Simulation summary

2H-SiC (space group P6_3mc), input structure: wurtzite (B4) by r²SCAN (remark: doubtful: it includes the strain energy of another functional's geometry) → energy relative to the P3m1 structure 3.72 meV/atom
S1 Se1 Zn2 (space group R3m) by PBE → energy relative to the P3m1 structure 0.38 meV/atom
2H-SiGe by r²SCAN (remark: doubtful: it includes the strain energy of another functional's geometry) → energy relative to the P3m1 structure 12.85 meV/atom